Computed values

At the ωB97M-V//ωB97X-D3(BJ) level, gaseous SiH3(OtBu) (name: (tert-butoxy)silane) (remark: not checked against measurements) shows a vertical ionization energy of 10.10 eV and an adiabatic ionization energy of 9.48 eV.
At the r2SCAN+rVV10 level, the reaction Si-OH + H2 → Si-H + H2O of one molecule with one Si-OH bond in a-SiO2 with OH:Si = 1:6 (Si36O75H6 cell) (one bond selected for low product energy, r = 1.6 Å, CN(attacked Si) = 4 O, CN(leaving O) = 1 H + 1 Si, angle at the leaving atom 118°) (remark: this method missed its lab check on reaction energies; the glass is a bond-switching model) shows a free energy of reaction (each gas at 1 bar, with the by-product removed to the gas, 25 °C) of 1.03 eV, a free energy of reaction (each gas at 1 bar, with the by-product removed to the gas, 400 °C) of 0.89 eV and a free energy of reaction (each gas at 1 bar, with the by-product removed to the gas, 900 °C) of 0.76 eV.
At the PBEsol ΔSCF on r2SCAN+rVV10 geometries level, a surface O atom (bonded to H and Si, and to Hf of the adsorbate; 0.1 Å below the adsorbate-free surface's top heavy atom) beside the adsorbed product of the step La-O-H* + HfCl4 → La-O-HfCl3* + HCl (earlier: LaCp3 binds at O-H and loses Cp as CpH, then H2O replaces the grafted group's Cp with OH, releasing CpH (twice)) on OH-terminated α-cristobalite SiO2(101) bearing 4.9 single Si–OH groups per square nanometer (θ = 0.61 nm⁻²) (remark: its lab check passed, but had no case like this; the product may have lower forms) shows a core-level O 1s binding energy (from the vacuum level of the adsorbate-free surface, calibrated to one measured line) of 539.31 eV and a core-level O 1s binding-energy shift (relative to the substrate's own line) of 1.37 eV.
According to DFT-r2SCAN, RuHfSi (space group Ima2) (DFT-r2SCAN optimised structure, c0 < a0 < b0) has a ballistic conductance per area (across the (111) plane) of 0.279 ×10¹⁵ S/m².
At the PBE0-D3(BJ)//ωB97X-D3(BJ) level, gaseous TiMe2 (name: dimethyltitanium) (remark: the singlet is spin-contaminated, so the true gap is probably about twice this) shows an electronic energy of the singlet relative to the triplet of 0.36 eV.
According to rev-vdW-DF2, the band of the symmetric C-H stretch of CH2 bonded to C and N (one mode per cell) at the reacting site after the step Si-H* + Hf(NEtMe)4 → Si-Hf(NEtMe)3* + HNEtMe on H-terminated Si(100)-(2×1) (one H per dimer atom) (A_cell = 1.2 nm²) (remark: the product may have lower forms) has a harmonic wavenumber of 2820 cm-1.
At the ωB97M-V//ωB97X-D3(BJ) level, the gas-phase dissociative electron attachment e⁻ + GaH(NEtMe) → GaH⁻ + NEtMe (remark: not checked against measurements) shows a thermochemical threshold energy at 0 K of 1.46 eV.
According to scalar-relativistic r2SCAN, the Ru–Sb pair (neutral atoms, isolated) (lowest-energy electronic state found) has an energy of the next electron configuration found above the lowest (0.8 Å apart) of 0.71 eV, an energy of the next electron configuration found above the lowest (1.2 Å apart) of 0.34 eV, an energy of the next electron configuration found above the lowest (1.3 Å apart) of 0.21 eV, an energy of the next electron configuration found above the lowest (1.4 Å apart) of 0.53 eV, an energy of the next electron configuration found above the lowest (1.5 Å apart) of 0.95 eV and an energy of the next electron configuration found above the lowest (1.6 Å apart) of 0.38 eV.
At the r2SCAN+rVV10 level, the reaction Mg-O + H2O → Mg-OH + H-O of one molecule with one Mg-O bond in MgSiO3 in the amorphous state (site: one bond selected for low TS energy, length: 1.91 Å, attacked Mg neighbours: 5 O, leaving O neighbours: 1 Si + 2 Mg, angles to the bond at O: 88°, 170°) (remark: barely checked against measurements; a learned potential made the glass; other bonds change too; probably about 0.2 eV too low, to judge by coupled cluster on molecules; the search is unsure in glasses with a metal; the attacked bond doesn't fully break) shows a transition-state energy (relative to the free gas and the empty glass) of -0.87 eV.
At the DFT (LDA) level, the Ruddlesden-Popper phase Sr2SnO4 (unstressed P42/ncm phase, ideal Ruddlesden-Popper setting with a ≤ b) (remark: not checked against measurements) shows a mean bond angle at the anions that join octahedra of 169.8 degrees.
According to RPBE on rescaled r2SCAN geometries, AlTi (space group P4/mmm) (orientations given relative to the four-atom cell axes) (remark: not checked against measurements) has a bulk ballistic conductance per area at 300 K (along [001]) of 0.716 ×10¹⁵ S/m².
At the HSE06 on r2SCAN+rVV10 geometries level, a vacuum-separated ZrO2 (100) slab containing 6 cation planes and constructed from the nonpolar orthorhombic structure (space group Pbcn) (planes indexed in a 5.0 Å × 5.6 Å × 5.2 Å cell, no surface passivation, after in-plane cell relaxation, using pre-relaxation areas) (remark: not checked against measurements; the Pbcn crystal isn't quite a minimum; the film left that phase as it relaxed, and what it became depends on the search) shows an excess energy per surface area (mean of both faces, relative to the crystal) of 1.498 J/m², an energy relative to the bulk monoclinic (P21/c) phase of 565.7 meV per cation and a magnitude of the difference between its faces' vacuum levels of 0.25 eV.
At the DFT-r2SCAN level, oxygen-vacancy–hydrogen complex near the interface of an amorphous Al2O3 film on amorphous InGaZn4O7 (0.4 Å into the a-Al2O3 from interface 2) (remark: one site in one model; shallow levels aren't counted; the passivant doesn't stay bonded at the defect; a nearby site is lower; a lower state of another sort isn't counted; includes a wider rearrangement of the stack) shows a stable charge across the gap of amorphous InGaZn4O7 of 3 e.
At the a mean-field microkinetic model on RPBE//rev-vdW-DF2 (worse than guessing on published processes) level, thermal PtSi ALD on PtSi(011) (Si termination, b < a < c) with PtF6 as the precursor and SiCl4 followed by H2 as co-reactants (doses: 10 Pa for 2 s then 100 Pa for 10 s then 100 Pa for 10 s, with 5 s purges) (remark: this model missed its lab check; saturation is unsure, as dense layers rebuild the surface; no growth of PtSi; that may be false, as this functional puts deposition too far uphill) shows a net Pt growth per cycle (100 °C) of 0.00 atoms/nm², a net Si growth per cycle (100 °C) of 0.00 atoms/nm², a net Pt growth per cycle (200 °C) of 0.00 atoms/nm² and a net Si growth per cycle (200 °C) of 0.00 atoms/nm².
According to DFT-HSE06, a complex of a hafnium vacancy and silicon replacing hafnium in monoclinic HfO2 (space group P2_1/c) (charge -3, spin 1/2, about C1 symmetry, nucleus: Hf with 7 O at 2.02 to 2.26 Å, 3.65 Å from the atom with the most spin) has a net spin on the atom (in its Voronoi cell) of 0.000 electrons.
According to DFT-r2SCAN, P21/c-phase Hf0.5Zr0.5O2 with 12.5% of cation sites Y, 6.25% of cation sites Ti and 3.12% of O sites vacant to compensate charge (no applied stress, one SQS realization with cell contents Hf13Zr13Y4Ti2O62) (remark: not checked against measurements) has a shortest edge of the pseudocubic cell of 5.178 Å, a middle edge of the pseudocubic cell of 5.225 Å and a longest edge of the pseudocubic cell of 5.309 Å.
According to optB88-vdW//rev-vdW-DF2, the reaction Ta(NH2)* → Ta* + NH2* on N-terminated ε-TaN(10-11) (remark: the same calculation in rev-vdW-DF2 missed its lab check) has an activation barrier from the adsorbed reactant of 0.97 eV.
According to RPBE//r2SCAN+rVV10, the reaction Hf(NMe2)4 → Hf(NMe2)3* + NMe2* (dissociative adsorption) on bare W(110) (1.13 nm² cell) (remark: r2SCAN+rVV10 missed its lab check on barriers) has an activation barrier (from the adsorbed state) of 0.44 eV, a transition-state energy (relative to the separated reactants) of 0.24 eV and a reverse barrier of 0.05 eV.
According to r2SCAN-D4/SMD//B3LYP-D4, the aqueous cleavage of the Si-Si bond of Si(OH)-Si at a corner of a ten-atom cage cut from silicon and capped with H, as on a (111) face (a cluster model of silicon) by HF2⁻ (3 further explicit waters, etchant at 1 mol/L, associative path) (remark: this method missed its lab check) has a Gibbs energy barrier at 25 °C (largest rise from the reactants or any minimum reached first) of 62.7 kJ/mol and a log10 of the Eyring rate per bond in s⁻¹ (25 °C, 1 mol/L of etchant) of 1.8.
According to harmonic transition-state theory on RPBE//rev-vdW-DF2, the reaction Mo((CH3)3CN)* + O* → Mo(CH3C(CH2)(CH3)N)* + OH* on Mo(111) has a log10 of the forward rate constant in s⁻¹ (200 °C, per site at unit coverages) of 2.7, a log10 of the forward rate constant in s⁻¹ (300 °C, per site at unit coverages) of 4.4, a log10 of the forward rate constant in s⁻¹ (400 °C, per site at unit coverages) of 5.7 and a log10 of the backward rate constant in s⁻¹ (300 °C, per site at unit coverages) of 8.1.
According to r2SCAN-D4/SMD//B3LYP-D4 with 12 explicit outer waters, the aqueous-phase deprotonation step [MoO2(C2H4NO2)(C2H5NO2)(OH)] → [MoO3(C2H4NO2)(C2H5NO2)]⁻ + H⁺ (ligand, in any protonation state: glycinate) (remark: the same calculation in ωB97M-V/SMD missed its lab check; the method's mean absolute error on like measurements is 2.6 log units) has a pKa at 25 °C of -0.6.
According to r2SCAN-D4//ωB97X-D3(BJ), the gas-phase dissociation ZnCl(dmae) → Zn(dmae) + Cl (dmae: 2-dimethylaminoethoxo) (remark: not checked against measurements) has a bond dissociation energy at 0 K of 4.66 eV.
According to DFT-HSE06, F on O's site in amorphous In-Ga-Zn oxide (In:Ga:Zn = 1:1:2) (at an O site originally bonded to Ga at 1.83 Å, Zn at 1.95 Å, Zn at 1.97 Å, Zn at 2.05 Å, Fermi level at the conduction band minimum, against ½F2 and ½O2) (remark: a learned potential made the glass; not checked against measurements; one site in one model) has a formation energy (charge +1) of -0.33 eV and a formation energy (charge -1) of 1.02 eV.
According to transition-state theory on rev-vdW-DF2//r2SCAN+rVV10, the reaction RuO4 → RuO3* + O* at a full inhibitor layer of butanal (bound by butanal → C4H7O* + ½ H2; 5.6 per nm²) on clean (100) surface of TiN (lateral cell area 1.78 nm², under 10 Pa of gas) (remark: not checked against measurements; a higher saddle may lie on the way; each molecule is taken to wait as the bound ion; from a constrained structure, not a true saddle; its electronic state is in doubt; the inhibitors move aside, over an unknown barrier; the top may be a constrained point on the way into the layer; with estimated vibrations) has a log10 of the reaction probability per collision (250 °C) of -5.1.